DFT results

Crystal; System; Method; Length of the Cl–Ga bond [Å]; Shortest H···acceptor distance among hydrogen bonds accepted from O [Å]; Height relative to the topmost heavy atom of the surface before adsorption [Å]
hydroxylated α-cristobalite SiO2(101) (single silanols, 4.9 OH/nm²); "Cl atom (bonded to Ga; accepting 2 H bonds from O) of intact adsorbed GaMe2Cl, areal coverage of 0.61 per square nanometer"; r2SCAN+rVV10; 2.28; 2.21; 1.6